Computed values

ligand-exchange equilibrium [VO(OH)₃] + H₄SiO₄ ⇌ [VO(H₃SiO₄)(OH)₂] + H₂O in water, ligand, in any protonation state: silicate by PBE0-D3(BJ)/SMD//B3LYP-D4 with 12 explicit outer waters (remark: not checked against measurements, and ωB97M-V/SMD's mean absolute error on binding constants is 1.8 log units) -> log K at 25 °C 2.7
SiMe2(NMe2)2 adsorbed on bare C54-TiSi2(001), coverage 0.64 per nm², intact by rev-vdW-DF2 (remark: not checked against measurements; the thin slab distorts; the surface is metastable, as it has a lower form) -> E_slab+ads − E_slab − E_ads,free -1.22 eV
missing oxygen atom in amorphous In-Ga-Zn oxide with In, Ga and Zn in the atomic ratio 2:1:3, N = 162 atoms, sample 4 by DD-PBE0 + transition-state theory with r2SCAN prefactors (remark: a learned potential made the glass; not checked against measurements; corrected for the glass's own relaxation) -> Arrhenius Ea of defect diffusivity D, charge +2, 100–400 °C 1.61 eV, log10 of the diffusion pre-exponential factor D0 in cm²/s, charge state +2, 100 to 400 °C -0.8
Si(110):H (1 H per top Si), etch step (*Si)(*SiH)2SiH + HCl(g) → (*Si)(*SiH)2SiCl + H2(g) (HCl replacing H), A_cell = 1.25 nm² by RPBE//r2SCAN+rVV10 (remark: r2SCAN+rVV10 missed its lab check on barriers; includes a rearrangement after desorption) -> largest forward energy span between any two states of the reaction profile, including desorption 1.52 eV
reaction of HF(aq) with the low-k SiOCH model cluster Si(OSiH₃)(CH₃)₂-OSiH₃ that cleaves the Si–O bond, associative attack at 1 molar etchant, with 3 more water molecules included explicitly by ωB97M-V/SMD//B3LYP-D4 (remark: this method missed its lab check) -> largest free energy barrier at 25 °C measured from the reactants or any preceding minimum 89.6 kJ mol⁻¹, log10 k (Eyring, per bond, k in s⁻¹, 25 °C, 1 M etchant) -2.9, log10 k_Eyring (second order, per bond, k in L mol⁻¹ s⁻¹, dilute limit, 25 °C) -2.9
coherently strained Rh on V(110) by rev-vdW-DF2 (remark: the same calculation in r2SCAN+rVV10 missed its lab check on wetting) -> ΔEf (ML 1) per atom vs. unstrained bulk metal, negative for wetting -0.68 eV, energy per atom to add ML 2, referenced to strain-free bulk metal 0.48 eV, energy per atom to add ML 3, referenced to strain-free bulk metal 0.21 eV, Δγ for the first monolayer, bulk-metal reference -1.73 J/m², binding energy per atom of the first monolayer relative to free atoms (positive = bound) 6.79 eV, first-monolayer subsurface energy relative to the surface overlayer, per atom (negative if burial is favoured) 0.46 eV
InGaZnO₄ in the amorphous phase, O atom (bonded to 2 Ga and 1 Zn; 3.88 Å from the defect) at interstitial H (charge -1; as a hydroxyl; nearest metals In at 2.4 Å, Zn at 2.5 Å, Ga at 2.6 Å, Zn at 2.9 Å and In at 3.0 Å) by LAK on r2SCAN geometries (remark: such values missed their lab check; a learned potential made the glass; the structure isn't a minimum in HSE06; it may ionize in a larger cell; metals trap two of the electrons, and in HSE06 such forms are almost never as stable as charge +1) -> nuclear quadrupole coupling constant C_Q of ¹⁷O 4.96 MHz
stepped Cu(100) with a single Cu adatom and a close-packed step having W at every second edge position by transition-state theory on RPBE with PBEsol's prefactor (remark: the same calculation in r2SCAN+rVV10 missed its lab check on barriers; the added element's arrangement is assumed) -> periphery-diffusion hopping rate per path along the foot of the step at 25 °C 3.8e+08 s⁻¹, periphery-diffusion hopping rate per path along the foot of the step at 100 °C 2.4e+09 s⁻¹, periphery-diffusion hopping rate per path along the foot of the step at 250 °C 1.9e+10 s⁻¹, periphery-diffusion hopping rate per path along the foot of the step at 400 °C 6.2e+10 s⁻¹
HfO2 (Pca21), interstitial W by HSE06 (remark: a lower state may be missing; a further charge may be stable; this method missed its lab check) -> highest thermodynamically stable charge state 6 e, lowest thermodynamically stable charge state 0.00 e
Al_Ti in the TiN(001)–m-HfO₂(010)–TiN(001) capacitor stack with 3.7 surplus O per nm², in the interfacial atomic layer of the electrode at interface 1, 5 N and 1 O nearest neighbours, areal density 9.4×10¹³ cm⁻² by r2SCAN (remark: one site in one model) -> shortest bond distance from the Al atom, to a neighboring O 1.84 Å, Bader charge on Al 2.54 e
3C-SiC (F-43m), Te on C's site, charge +1, 1 unpaired electron by HSE06 -> Te-Si bond length (4 nearest Si atoms) 2.34 Å, k_stretch(Te–Si) for the 4 nearest Si atoms 14.4 eV/Å²
O vacancy in TiN(001)/m-ZrO₂(010)/TiN(001), N = 9.2×10¹³ cm⁻², m-ZrO₂ site coordinated to 3 Zr, 9.9 Å from the electrode's outermost plane at interface 2 by r2SCAN (remark: one site in one model) -> defect charge state with EF aligned to the electrode Fermi level 0.00 e, ΔN_Bader of the electrode due to the defect (positive for electrons gained) 0.00, shortest Zr–Zr interatomic distance across the vacancy 3.39 Å
Ru(0001) fully covered with fcc-site H, O atom (bonded to O, and to Ru of the surface) of intact adsorbed O2, surface coverage 0.99 nm⁻² by RPBE ΔSCF on r2SCAN+rVV10 geometries (remark: at best metastable, as a reacted form is lower; a bond of the surface opens) -> O 1s binding energy (referenced to the Fermi level, calibrated to one measured line) 530.47 eV
amorphous In-Zn-O with In:Zn = 1:3, Zn atom (neighbours O at 1.90, 1.96 and 1.97 Å; nearest metal Zn at 2.73 Å; 3.1 Å from the defect) at an O vacancy holding one H (charge 0; as H on metal; the missing O was bonded to 2 In and 2 Zn; nearest metals Zn at 2.0 Å, In at 2.1 Å, In at 2.4 Å, Zn at 3.0 Å and Zn at 3.1 Å) by LAK on r2SCAN geometries (remark: a learned potential made the glass; this form is never the stable one in HSE06) -> s-channel spin population in the atom's projector augmented-wave sphere 0.004 electrons, p component of the local spin magnetization in the PAW sphere 0.026 electrons, d-projected spin population within the atomic PAW sphere 0.026 electrons
amorphous Si₃N₄ with NH₂ and NH surface densities of 4.3 and 4.3 nm⁻², etch step (*N)2SiF2 + HF(g) + NH3(g) → (*N)SiF3 + *NH + NH3(g) (HF breaking the Si-N back bond, with NH3 as the proton's relay; once the site has reacted with 1 HF), central Si with r(Si–F) = 1.59, 1.61 Å and r(Si–N) = 1.73, 1.75 Å before reaction, scissile bond 1.75 Å, A_cell = 1.16 nm² by rev-vdW-DF2//r2SCAN+rVV10 (remark: not checked against measurements; one patch of a glass that a learned potential made; one site of one small amorphous model; the surface is metastable, as it has a lower form) -> total binding energy of the two coadsorbed reactants relative to the free molecules and surface (negative if bound) -1.21 eV
amorphous SiO2 with 4.1 OH per nm², reaction O-H* + Ge2H6 → O-GeH3* + GeH4, 1.45 nm² cell by ωB97M-V//r2SCAN+rVV10 (remark: r2SCAN+rVV10 missed its lab check on barriers; one patch of a glass that a learned potential made; the slab has a lower form) -> activation energy Ea referenced to the adsorbed state 2.26 eV, ETS relative to the separated reactants 1.68 eV
post-reaction complex for the gas-phase ligand metathesis WCl₆ + Al(CH₃)₃ → W(CH₃)Cl₅ + Al(CH₃)₂Cl, S = 0 by r2SCAN-D4//ωB97X-D3(BJ) (remark: not checked against measurements) -> H(298 K) − ΣH(free reactants, 298 K) -95.6 kJ mol⁻¹
reaction HF + InCl₂(NH₂)(H₂O) → NH₃ + InFCl₂(H₂O) in aqueous solution, undissociated solutes at 1 mol L⁻¹ in pure water, no explicit solvent molecules by r2SCAN-D4/SMD//B3LYP-D4 (remark: checked against only a few measurements; the continuum hydrates HF too weakly) -> Gibbs free energy change for the reaction at 25 °C 6.9 kJ mol⁻¹
reaction TiCl* + H* → Ti* + HCl* on Si-terminated TiSi(210) (axes b < c < a) by optB88-vdW//rev-vdW-DF2 (remark: the same calculation in rev-vdW-DF2 missed its lab check; no saddle was found on the path) -> activation energy along the proposed path, from separately adsorbed reactants 2.48 eV
hafnon (HfSiO₄), V_Si defect, spin magnetic moments of 1 and 0 μB in charge states -3 and -4, respectively, metastable in charge state -4 by HISS + one-dimensional multiphonon theory with HSE06 coupling (remark: one charge is never the lowest (negative U); from an extrapolated curve; other routes probably dominate; depends on where the coupling is taken; such values missed their lab check badly, and real capture can be far faster) -> hole capture cross section by direct multiphonon emission at 300 K for the defect in charge state -4 1.3e-22 cm²
Al-doped Si (Fd-3m, 3.12 at.% substitutional Al, 1.5×10²¹ cm⁻³), neutral dopants in a periodic supercell, undoped r2SCAN lattice parameters, without SOC by HSE06 on r2SCAN geometries (remark: not checked against measurements) -> number of valence-band holes per acceptor 1, calculated host bandgap before doping 1.142 eV
the first intermediate in the aqueous cleavage of the Si-O bond of SiF3-OSi(CH3)3 (a cluster model of a silylated oxide or low-k film) by H3PO4, 3 further explicit waters, etchant at 1 mol/L, associative path; at this point: adduct by B3LYP-D4/C-PCM -> r(Si–O_leaving) 1.636 Å
NbNiB (Cmcm), at the r2SCAN equilibrium geometry, lattice constants ordered c < a < b by r2SCAN + SOC -> G/A (ballistic) across (111) 0.517 ×10¹⁵ S/m²
polar Pca2₁ phase of HfO₂ with 6.25 cat.% Al and compensating vacancies on 1.56% of O sites, zero stress, single Hf₃₀Al₂O₆₃ SQS cell, homogeneous polarization switching with polar and spacer layers interchanged by r2SCAN+rVV10 (remark: this method missed its lab check; another path to the same state is lower; real films switch at far lower fields) -> ideal coercive field from the steepest point of the switching energy profile, forward 14.5 MV/cm, intrinsic Ec from the steepest slope of the path (backward) 10.9 MV/cm